DFT results

[DFT (PBEsol)] cubic ordered In0.75Ga0.25N (P-43m, #215): volume = 14.4 Å³ per atom
[DFT (PBEsol)] rhombohedral CrMo3Ru2 (R-3m, #166), -2.4% (11-20) biaxial strain: volume = 14.0 Å³ per atom
[SevenNet-l3i5 (machine-learned potential)] tetragonal As2Co2Sr (I4/mmm, #139): volume = 18.4 Å³ per atom
[DFT (PBEsol)] Zr4CdGa (I422), +1% uniaxial strain along [110]: volume = 20.8 Å³ per atom